First-principles data

vdW-DF-cx predicts that the (110) surface plane of Sc5PtAu4 intermetallic in P4/mmm (t_film = 9.4 Å) (remark: doubtful) has a near-Fermi-level density of states (DOS, window half-width ≈ 0.2 eV) of 0.836 states/eV per atom.
r2SCAN gives the (010) surface plane of Nb5Mo intermetallic in Cmmm (t_film = 13.7 Å) a near-Fermi-level density of states (DOS, window half-width ≈ 0.2 eV) of 1.096 states/eV per atom.
LDA predicts that SrCa2Au3 intermetallic in P4/mmm has a near-Fermi-level density of states (DOS, window half-width ≈ 0.2 eV) of 0.677 states/eV per atom.
HSE06 gives the (10-10) surface of LaVN2 in P3121 (6.4 Å film) a near-Fermi-level density of states (DOS, window half-width ≈ 0.2 eV) of 0.252 states/eV per atom, a DOS spin polarization near EF of 8.06 % and a largest atomic spin magnetic moment of 1.100 μ_B.